First-principles data

## niobium beryllium boride Nb₂BeB₂ in Cmcm, orthorhombic
DFT (r2SCAN) results
formation energy: -0.71 eV per atom

## wurtzite-derived orthorhombic SnZnN₂ in Pna2₁, orthorhombic, temperature: 300
Boltzmann equation in PET-MAD, on a structure that the potential relaxed and DFT didn't results
mean lattice thermal conductivity at 300 K by the Boltzmann equation in a learned potential: 45.96 W/(m K)
lattice thermal conductivity in its best direction at 300 K by the Boltzmann equation in a learned potential: 48.24 W/(m K)
lattice thermal conductivity in its worst direction at 300 K by the Boltzmann equation in a learned potential: 43.14 W/(m K)
ratio of the best direction's lattice thermal conductivity to the worst's at 300 K by the Boltzmann equation in a learned potential: 1.12
mean lattice thermal conductivity with one isotope of each element at 300 K by the Boltzmann equation in a learned potential: 52.92 W/(m K)
mean width of the phonons, as a share of their frequency, at 300 K by the Boltzmann equation in a learned potential: 0.5 %

## vanadium oxide V₂O₅ in C2/m, monoclinic, temperature: 300
Boltzmann equation in r2SCAN+rVV10 results
mean lattice thermal conductivity at 300 K by the Boltzmann equation in r2SCAN: 4.39 W/(m K)
lab value: V2O5 (Pmmn): thermal conductivity = 4.4 W/(m K) (298 K)

## sodium hafnium nitride NaHf₃N₄ in R3̄m, rhombohedral
DFT (r2SCAN) results
volume: 12.3 Å³ per atom

## MgPt2Be in P4/mmm
DFT (PBEsol) results
phonon-limited resistivity at 300 K along the best direction: 3.49 μΩ cm
ratio of the highest to the lowest resistivity by direction: 1.12
phonon-limited resistivity at 77 K by Ziman's formula: 0.58 μΩ cm
rise of the phonon-limited resistivity with temperature at 300 K: 0.39 % per K
Drude lifetime of the electrons at 300 K: 24.7 fs
plasma energy in PBEsol: 7.26 eV

## BiAcO₂Te in I4mm, tetragonal
hybrid DFT (HSE06) results
calculated band gap: 1.27 eV

## Li2MgMnO4 in C2/m
r2SCAN+U results
volume: 8.7 Å³ per atom

## silver technetium oxide AgTcO₃ in Pm3̄m, cubic
DFT (r2SCAN) results
width of the clear window above the lowest plasmon: 0.00 eV
width of the hyperbolic range of photon energy: 0.00 eV
chroma C*: 5
lightness L*: 59
redness a*: 4
yellowness b*: 3

## radium yttrium niobium oxide Ra₂YNbO₆ in Fm3̄m, cubic
G₀W₀@r2SCAN results
least direct gap by G0W0 from r2SCAN: 4.88 eV
excess of the least direct gap over the band gap by G0W0 from r2SCAN: 0.03 eV

## indium gallium sulfide InGa₂S₃ in Cm, monoclinic
DFT (r2SCAN) results
density: 4.02 g/cm³
energy above competing phases: 14 meV/atom
cohesive energy: 3.56 eV/atom

## LiRuAs in P4/nmm
DFT (r2SCAN) results
formation energy: -0.59 eV per atom

## gold aluminum telluride AuAlTe₂ in I4̄2d, tetragonal
DD-r2SCANH with spin-orbit coupling results
calculated band gap: 1.04 eV

## K2Sr2Sb4I3 in I4/mmm
r2SCAN, from the optical spectrum results
plasma energy of the free electrons: 4.86 eV

## ordered K₁.₅Na₀.₅AuP in Pm, monoclinic
r2SCAN+rVV10 results
remark: without LO-TO splitting
highest zone-center phonon: 332 cm⁻¹

## CaGeH in R3̄m, rhombohedral
DFT (r2SCAN) results
volume: 18.2 Å³ per atom

## WC-type OsB
r2SCAN+rVV10 results
least plasma energy over polarisations: 5.14 eV
share of sunlight that a flat surface absorbs: 49 %
plasmonic quality −ε1/ε2 at 633 nm: 0.00
reflectance at 633 nm: 29 %
transmittance of daylight through a film 10 nm thick: 43 %
contrast of the reflectance between polarisations at 633 nm: 4 points